Calculations on the isolated neutral B–Sc diatomic system (lowest state identified, spin-unrestricted SCF) with scalar-relativistic r2SCAN yield a ⟨S²⟩ value at R = 1.4 Å of 0.00, a ⟨S²⟩ value at R = 1.5 Å of 0.00, a ⟨S²⟩ value at R = 1.6 Å of 0.00 and a ⟨S²⟩ value at R = 1.8 Å of 6.00.
With scalar-relativistic r2SCAN, we obtain for an isolated pair of neutral Be and C atoms (lowest electronic state found, spin-unrestricted) a ⟨S²⟩ value at R = 0.25 Å of 0.00, a ⟨S²⟩ value at R = 0.3 Å of 0.00, a ⟨S²⟩ value at R = 0.35 Å of 0.00, a ⟨S²⟩ value at R = 0.4 Å of 0.00, a ⟨S²⟩ value at R = 0.45 Å of 0.00 and a ⟨S²⟩ value at R = 0.5 Å of 0.00.
With scalar-relativistic r2SCAN, we obtain for the isolated neutral Si–Hg diatomic system (lowest state identified, spin-unrestricted SCF) a ⟨S²⟩ value at R = 1.2 Å of 2.01, a ⟨S²⟩ value at R = 1.3 Å of 2.01, a ⟨S²⟩ value at R = 1.4 Å of 2.02, a ⟨S²⟩ value at R = 1.5 Å of 2.02, a ⟨S²⟩ value at R = 1.6 Å of 2.02 and a ⟨S²⟩ value at R = 1.8 Å of 2.02.
With scalar-relativistic r2SCAN, we obtain for the isolated neutral Ca–Os diatomic system (lowest state identified, spin-unrestricted SCF) a ⟨S²⟩ value at R = 1.3 Å of 0.00, a ⟨S²⟩ value at R = 1.4 Å of 0.00, a ⟨S²⟩ value at R = 1.5 Å of 0.00, a ⟨S²⟩ value at R = 1.6 Å of 0.00, a ⟨S²⟩ value at R = 1.8 Å of 2.03 and a ⟨S²⟩ value at R = 2 Å of 2.05.